First-principles data

- CsCl-type SiRu (space group No. 221): rev-vdW-DF2 formation energy -0.59 eV/atom; vs expt.: SiRu (phase not stated): formation enthalpy = -67 kJ/mol (298 K)
- trigonal La2LuAl3O9 (space group No. 164): r²SCAN formation energy -3.54 eV/atom
- La2PtSi6 (space group Amm2): PET-OMat-S (machine-learned potential) formation energy -0.53 eV/atom
- hexagonal Ti12Cd2TlSn (space group No. 187): GGA-PBE (remark: doubtful: it includes the strain energy of another functional's geometry) formation energy -0.03 eV/atom
- tetragonal perovskite BaTiO3: AM05 (remark: doubtful: it includes the strain energy of another functional's geometry) formation energy -3.10 eV/atom; vs expt.: formation enthalpy = -3.4405 eV/atom (298 K)
- tetragonal Sc2O2Se (space group No. 139): LDA formation energy -3.20 eV/atom
- Ga2Sb2S3Te3 (space group Cm): LAK (remark: doubtful: it includes the strain energy of another functional's geometry) formation energy -0.31 eV/atom
- trigonal ZrSSe (space group No. 156): PBE+D3(BJ) formation energy -1.52 eV/atom
- rhombohedral LiBiNF (space group No. 160): PBE+D3(BJ) formation energy -1.03 eV/atom
- hexagonal NbN (space group No. 186): GGA-PBEsol formation energy -1.13 eV/atom; vs expt.: NbN (hexagonal): formation enthalpy = -56.8 kcal/mol
- theta-Ni2Si (space group No. 194): SCAN (remark: doubtful: it includes the strain energy of another functional's geometry) formation energy -0.52 eV/atom; vs expt.: Ni2Si (Pnma): formation enthalpy = -33.6 kcal/mol (298 K)
- orthorhombic Pb3CdSeTe3 (space group No. 47): GGA-PBE formation energy -0.42 eV/atom
- trigonal Mo2SSe3 (space group No. 164), P-3m1 ordered phase, 20% dissimilar pairs: LDA (remark: doubtful: it includes the strain energy of another functional's geometry) formation energy -0.82 eV/atom
- tetragonal PbCdHgSn2S5 (space group No. 107): PET-OMAD-S (machine-learned potential) formation energy -0.41 eV/atom
- orthorhombic MgNiF4 (space group No. 65): GGA-PBE (remark: doubtful: it includes the strain energy of another functional's geometry) formation energy -2.58 eV/atom
- rhombohedral Ga5As4Sb (space group No. 160): GGA-PBE formation energy -0.29 eV/atom
- hexagonal Nb3C2 (space group No. 194): AM05 (remark: doubtful: it includes the strain energy of another functional's geometry) formation energy -0.41 eV/atom
- tetragonal ScSn2BiO6 (space group No. 123): LDA formation energy -1.78 eV/atom
- Sr2NbZrO6 (space group P4/mmm): LAK (remark: doubtful: it includes the strain energy of another functional's geometry) formation energy -3.36 eV/atom
- rhombohedral Na2TaSbO6 (space group No. 148): SevenNet-l3i5 (machine-learned potential) formation energy -2.12 eV/atom
- monoclinic CaC2-III: GGA-PBEsol formation energy 0.06 eV/atom; vs expt.: CaC2 (I4/mmm): formation enthalpy = -14.8 kcal/mol (298 K)
- Re3VS5Se3 (space group P3m1): optB86b-vdW (remark: doubtful: it includes the strain energy of another functional's geometry) formation energy -0.46 eV/atom
- orthorhombic MgSnH3 (space group No. 63): PW91 (remark: doubtful: it includes the strain energy of another functional's geometry) formation energy 0.25 eV/atom
- trigonal Au3Bi3In2Sn (space group No. 156): vdW-DF-cx formation energy -0.03 eV/atom
- trigonal AlB2P3 (space group No. 156): PBE+D3(BJ) formation energy 0.09 eV/atom
- tetragonal Sr2SnMnO6 (space group No. 123): GGA-PBE (remark: not the ground state) formation energy -2.19 eV/atom
- inverse perovskite La3InN: GGA-PBEsol (remark: doubtful: it includes the strain energy of another functional's geometry) formation energy -0.93 eV/atom
- orthorhombic BaPbRu2O6 (space group No. 44): GGA-PBE formation energy -1.37 eV/atom
- orthorhombic CoPtSi2 (space group No. 25): GGA-PBEsol (remark: doubtful: it includes the strain energy of another functional's geometry) formation energy -0.55 eV/atom
- C14 Laves phase TiCr2: PET-OMat-S (machine-learned potential) formation energy -0.09 eV/atom
- tau-boride Co20Al3B6: GGA-PBE formation energy -0.29 eV/atom
- CdHgBr4, two-dimensional crystal: WC formation energy -0.87 eV/atom